DFT results

[DFT-HSE06] alpha-quartz SiO2, P_Si–P_Si, spin state with total moment 0 μB for defect charge +2 and 1 μB for defect charge +1 (remark: one charge is never the lowest (negative U); the pair isn't bound at some charges; such energies were too low in their lab check): vertical absorption energy for exciting an electron from the defect at charge +1 to the conduction band = 6.86 eV, vertical emission energy for radiative hole capture at charge state +1 = 0.96 eV
[DFT-HSE06] HfO2 in Pca21, In on Hf's site, net spin 0 μB at charge -1 and 1 μB at charge -2 (remark: one charge is never the lowest (negative U); such energies were too low in their lab check): vertical absorption energy for exciting an electron from the defect at charge -2 to the conduction band = 1.27 eV, vertical emission energy for radiative hole capture at charge state -2 = 4.82 eV
[DFT-HSE06] beta-Ga2O3, point defect O_i, overall spin moment 0 μB when the defect charge is 0, 1 μB when it is -1, metastable arrangement when it is 0 (remark: one charge is never the lowest (negative U); such energies were too low in their lab check): vertical absorption energy for exciting an electron from the defect at charge -1 to the conduction band = 3.47 eV
[HISS] bixbyite In2O3 in Ia-3, No. 206, point defect N_i, spin state with total moment 2 μB for defect charge +1 and 1 μB for defect charge 0 (remark: such values missed their lab check): vertical absorption energy for exciting an electron from the defect at charge 0 to the conduction band = 2.13 eV
[DD-r2SCAN] HfZrO4 in Pc, No. 7, point defect Ge_Hf, spin state with total moment 1 μB for defect charge +1 and 0 μB for defect charge 0 (remark: the host also self-traps holes; such values missed their lab check): vertical optical ionization energy, hole to the valence band, initial charge state +1 = 2.60 eV
[HISS] α-Al2O3 in R-3c, No. 167, point defect W_Al, spin state with total moment 2 μB for defect charge -1 and 1 μB for defect charge -2 (remark: one charge is never the lowest (negative U); a lower state was found; such values missed their lab check): vertical absorption energy for exciting an electron from the defect at charge -2 to the conduction band = 3.22 eV, vertical emission energy for radiative hole capture at charge state -2 = 6.22 eV
[HISS] baddeleyite (ZrO2), point defect Mg_Zr, spin state with total moment 1 μB for defect charge +1 and 0 μB for defect charge 0 (remark: the same atoms are lower as another defect; the host also self-traps holes; such values missed their lab check): vertical optical ionization energy, hole to the valence band, initial charge state +1 = 2.94 eV